Computed values

We ran r2SCAN+rVV10 on orthorhombic LiO (space group Pnma) and found that its E_form is -1.55 eV per atom. Experimentally, Li2O2 (P63/mmc) has a formation enthalpy of -634.3 kJ/mol (298.15 K).
When monoclinic NaCu3ZrTeSeS2 (space group Cm) is calculated with SevenNet-l3i5 (machine-learned potential), the E_form is -0.71 eV per atom.
We ran PET-OMAD-S (machine-learned potential) on orthorhombic VWIrRh5 (space group Amm2) and found that its E_form is -0.39 eV per atom.
We ran DFT (r2SCAN) on tetragonal BeAg2SiSe4 (space group I-4) and found that its E_form is -0.48 eV per atom.